Calculated properties

Q: What does Stillinger-Weber (force field) give for Cd2HgZn2Se3S2 in Cm?
A: The G_VRH is 31.56 GPa, the VRH Young's modulus is 81.58 GPa, the highest Gamma-point phonon wavenumber of the calculated cell is 433.6 cm-1 and the mixing energy relative to Cd2HgZn2S5 and Cd2HgZn2Se5 in the Cm structure is 3.821 meV/atom.

Task: estimate the MACE-MPA-0+D3(BJ) (machine-learned potential) result for Mg2HgZn3O6 in C2.
Answer: G_VRH 33.01 GPa, VRH Young's modulus 90.46 GPa, highest Gamma-point phonon wavenumber of the calculated cell 526.8 cm-1, mixing energy relative to MgZnO2 and HgZnO2 in the P-4m2 structure 5.766 meV/atom, Poisson's ratio (Voigt–Reuss–Hill average) 0.370 and longitudinal sound velocity v_l (polycrystalline) 5.237 km s⁻¹

Q: What does PET-OMat-S (machine-learned potential) give for Hf5Nb3C8 in P4/mmm?
A: The G_VRH is 167.7 GPa, the VRH Young's modulus is 411.4 GPa, the elastic stiffness coefficient c11 is 474.0 GPa, the elastic stiffness coefficient c12 is 168.5 GPa, the elastic stiffness coefficient c13 is 109.7 GPa and the elastic stiffness coefficient c33 is 531.7 GPa.

Q: What does SevenNet-l3i5 (machine-learned potential) give for NaCoOTe in R3m?
A: The G_VRH is 12.70 GPa, the VRH Young's modulus is 35.25 GPa, the elastic stiffness coefficient c11 is 97.74 GPa, the elastic stiffness coefficient c12 is 79.48 GPa, the elastic stiffness coefficient c13 is 38.12 GPa and the elastic stiffness coefficient c33 is 43.99 GPa.

Q: What does GFN1-xTB (tight binding) give for HfGeSi4N8 in Pm?
A: The G_VRH is 41.26 GPa, the VRH Young's modulus is 111.6 GPa, the highest Gamma-point phonon wavenumber of the calculated cell is 983.4 cm-1, the Poisson's ratio (Voigt–Reuss–Hill average) is 0.352, the longitudinal sound velocity v_l (polycrystalline) is 6.251 km s⁻¹ and the transverse sound velocity v_t of the polycrystalline aggregate is 2.985 km s⁻¹.

Q: What does MACE-MPA-0 (machine-learned potential) give for YTi2S4I in P4/mmm (remark: doubtful: it relaxed to a cell whose proportions differ from the given one's by over 8%)?
A: The G_VRH is 14.61 GPa, the VRH Young's modulus is 40.39 GPa, the elastic stiffness coefficient c11 is 82.35 GPa, the elastic stiffness coefficient c12 is 61.67 GPa, the elastic stiffness coefficient c13 is 33.42 GPa and the elastic stiffness coefficient c33 is 95.14 GPa.

Task: estimate the MEAM (force field) result for Mn2Fe3 in C2/m.
Answer: G_VRH 72.66 GPa, VRH Young's modulus 188.2 GPa, Poisson's ratio (Voigt–Reuss–Hill average) 0.295, longitudinal sound velocity v_l (polycrystalline) 5.700 km s⁻¹, transverse sound velocity v_t of the polycrystalline aggregate 3.075 km s⁻¹ and elastic Debye temperature θ_D 446.5 K

Task: estimate the PET-OMAD-S (machine-learned potential) result for InSn3 in I4/mmm.
Answer: G_VRH 7.80 GPa, VRH Young's modulus 22.27 GPa, elastic stiffness coefficient c11 58.65 GPa, elastic stiffness coefficient c12 48.44 GPa, elastic stiffness coefficient c13 49.68 GPa and elastic stiffness coefficient c33 51.29 GPa

Task: estimate the PBE result for HgZn3S2Se2 in Cm.
Answer: G_VRH 24.72 GPa, VRH Young's modulus 64.90 GPa and Poisson's ratio (Voigt–Reuss–Hill average) 0.313

Q: What does PET-MAD-S 1.6 (machine-learned potential) give for HfSnS4 in Imma?
A: The G_VRH is 27.61 GPa and the VRH Young's modulus is 68.59 GPa.

Task: estimate the SevenNet-0 (machine-learned potential) result for Ti2NbCo4Al5 in Pm.
Answer: G_VRH 41.95 GPa, VRH Young's modulus 114.7 GPa, highest Gamma-point phonon wavenumber of the calculated cell 366.6 cm-1 and mixing energy relative to Ti3Co4Al5 and Nb3Co4Al5 in the Pm structure 4.717 meV/atom

Q: What does r2SCAN give for Hg2ZnS3 in Imm2?
A: The G_VRH is 19.84 GPa, the VRH Young's modulus is 53.98 GPa, the highest Gamma-point phonon wavenumber of the calculated cell is 308.6 cm-1, the Poisson's ratio (Voigt–Reuss–Hill average) is 0.360, the longitudinal sound velocity v_l (polycrystalline) is 3.714 km s⁻¹ and the transverse sound velocity v_t of the polycrystalline aggregate is 1.735 km s⁻¹.

Q: What does PET-OMat-S (machine-learned potential) give for Rh2NiPtPb8 in P422?
A: The G_VRH is 20.32 GPa, the VRH Young's modulus is 55.56 GPa, the highest Gamma-point phonon wavenumber of the calculated cell is 143.6 cm-1, the mixing energy relative to RhPtPb4 and RhNiPb4 in the I422 structure is -0.621 meV/atom, the Poisson's ratio (Voigt–Reuss–Hill average) is 0.367 and the longitudinal sound velocity v_l (polycrystalline) is 2.767 km s⁻¹.

Task: estimate the PET-OMAD-S+D3(BJ) (machine-learned potential) result for BiSbSe2Te in C2/m.
Answer: G_VRH 23.25 GPa, VRH Young's modulus 59.92 GPa and Poisson's ratio (Voigt–Reuss–Hill average) 0.289

Task: estimate the Stillinger-Weber (force field) result for Cd4SeS2Te in Pm.
Answer: G_VRH 31.34 GPa, VRH Young's modulus 78.70 GPa, highest Gamma-point phonon wavenumber of the calculated cell 362.3 cm-1, mixing energy relative to Cd4S3Te and Cd4Se3Te in the Pmm2 structure 1.087 meV/atom, Poisson's ratio (Voigt–Reuss–Hill average) 0.256 and longitudinal sound velocity v_l (polycrystalline) 4.200 km s⁻¹

Q: What does r2SCAN give for Y2Sc2Si3 in P-6m2?
A: The G_VRH is 25.74 GPa, the VRH Young's modulus is 68.21 GPa, the elastic stiffness coefficient c11 is 109.5 GPa, the elastic stiffness coefficient c12 is 64.66 GPa, the elastic stiffness coefficient c13 is 43.54 GPa and the elastic stiffness coefficient c33 is 78.78 GPa.